W3MoTeSe7 (Pm) was studied in r²SCAN (remark: doubtful: it includes the strain energy of another functional's geometry), where its energy of mixing ΔE_mix (reference states: W3MoTe8 and W3MoSe8, both in space group Pm) equals -4.999 meV/atom. Al5GaP3As3 (Cm) was studied in PBEsol+D3, where its direction-averaged hole mass mh (harmonic mean) equals 0.270 m₀. The (010) surface of MgCdHgTe3 (Imm2) (9.2 Å film) was studied in PET-OMAD-S (machine-learned potential), where its surface energy γ equals 0.24 J/m2. Within LDA, the (111) surface of HgAg3 (Pm-3m) (7.1 Å film) is found to have a nearest-neighbor distance averaged over all atoms of 2.852 Å, a slab thickness d between the centres of the outermost atoms of 5.100 Å and a minimum atomic pair distance r_min of 2.844 Å. Al2B4P5N (C222) was studied in r²SCAN (remark: doubtful), where its CBM effective mass equals 0.36 m₀. A phosphorus-for-germanium substitution (P(Ge)) (site 3 of 3) in SnSi4C2Ge3 (Cm) (1 of 9 replaced) was studied in r²SCAN, where its lattice constant a equals 12.14 Å, its b equals 3.682 Å, its lattice parameter c equals 8.933 Å, its avg. dopant–NN distance (4 neighbors) equals 2.339 Å and its change in average atomic volume equals -0.980 %. FeNiB2 (Pmc21) was studied in PBEsol, where its DOS within ~0.2 eV of EF equals 0.332 states/eV per atom. Within revTPSS, a freestanding sheet of P-AuBr (3-layer) (remark: doubtful) is found to have a direction-averaged hole mass mh (harmonic mean) of 0.435 m₀.